Simulation summary

Si3N4, recoiling Si atom, β-Si3N4 structure, bonded to 4 N, 182-atom cell at 0 K, kicked about 3° off [0001], 31° from pointing at a bonded neighbour, on a line that passes 0.1 Å from the Si atom 2.9 Å ahead, one trajectory after a recoil of 106 eV; r2SCAN molecular dynamics; PKA kinetic energy at t = 36.84 fs 0.81 eV; PKA kinetic energy at t = 55.32 fs 0.42 eV; PKA kinetic energy at t = 83.38 fs 0.23 eV; PKA kinetic energy at t = 123.72 fs 0.48 eV; PKA kinetic energy at t = 183.8 fs 0.31 eV; PKA kinetic energy at t = 276.33 fs 0.22 eV
cubic AlAs (aluminum arsenide) (space group F-43m), primary Al recoil, 144-atom simulation box at 0 K, individual trajectory at recoil energy 10.9 eV, 4 bonded As neighbours, impulse along [0.27 -0.77 1] at 48° to the direction towards one of them, Al atom 3.9 Å forward along the recoil axis and 1.0 Å off it; r2SCAN molecular dynamics; PKA kinetic energy at t = 35.69 fs 4.27 eV; PKA kinetic energy at t = 55.44 fs 1.78 eV; PKA kinetic energy at t = 83.64 fs 0.67 eV; PKA kinetic energy at t = 122.59 fs 0.65 eV; PKA kinetic energy at t = 181.03 fs 0.30 eV; PKA kinetic energy at t = 273.56 fs 0.13 eV
hexagonal GaN (gallium nitride) (space group P6<sub>3</sub>mc), primary N recoil, wurtzite, PKA bonded to 4 Ga, 192-atom supercell at 0 K, launched away from a bonded neighbor about 3° off that bond axis, 68° from the direction to a bonded neighbor, 107° from the c axis, impact parameter 1.4 Å with the N atom 4.3 Å ahead, single trajectory at a PKA energy of 17.2 eV; r2SCAN molecular dynamics; PKA kinetic energy at t = 2.92 fs 16.04 eV; PKA kinetic energy at t = 3.66 fs 15.58 eV; PKA kinetic energy at t = 5.14 fs 14.62 eV; PKA kinetic energy at t = 8.24 fs 12.40 eV; PKA kinetic energy at t = 11.57 fs 9.35 eV; PKA kinetic energy at t = 17.44 fs 6.11 eV
cubic AlSb (aluminum antimonide) (space group F-43m), primary Al recoil, one simulation of a primary knock-on atom with 4 bonds to antimony, 0 K cell of 144 atoms, launched with 14.3 eV roughly 3° off [100] and 53° from head-on toward a bonded neighbor, launch line passing 2.0 Å from the antimony atom 4.7 Å ahead; r2SCAN molecular dynamics; PKA kinetic energy at t = 406.83 fs 0.04 eV; PKA kinetic energy at t = 608.71 fs 1.11 eV; PKA kinetic energy at t = 912.68 fs 0.10 eV